Simulation summary

According to r²SCAN+rVV10, NiFe2Te2 [Ibam] has a theoretical band gap of 0.00 eV.